Computed values

When TiNb₅Co₆ (space group Immm) is calculated with r²SCAN, the maximum ρλ over the transport axes is 17.1 ×10⁻¹⁶ Ω m² and the transport spin polarization Pt is -8 %.
When Co₂PdGa₃ (space group P4/mmm) is calculated with r²SCAN, the maximum ρλ over the transport axes is 16.5 ×10⁻¹⁶ Ω m² and the transport spin polarization Pt is 49 %.
We ran r²SCAN on SrLaPd₄In₂ (space group P-6m2) and found that its maximum ρλ over the transport axes is 29.4 ×10⁻¹⁶ Ω m².
We ran r²SCAN on Mg₂TiRh₄Sn (space group P4/mmm) and found that its maximum ρλ over the transport axes is 26.2 ×10⁻¹⁶ Ω m².